L12 PdAu3(111) surface, 7.0 Å slab
functional: PBEsol
remark: doubtful
density of states within about 0.2 eV of the Fermi level: 0.262 states/eV per atom

W2Mo3(100) surface (C2/m), 12.8 Å slab
functional: PBEsol
work function: 4.2 eV